Calculated properties

| crystal | space group | theory | V/N [A^3/atom] |
|---|---|---|---|
| CrNi3Zn2 | P4/mmm | mBEEF | 11.2 |